Computed values

At the r2SCAN level, Mn$_{4}$C (space group Pm$\bar{3}$m) shows a magnetic moment on the carbon atom of -0.26 μ_B.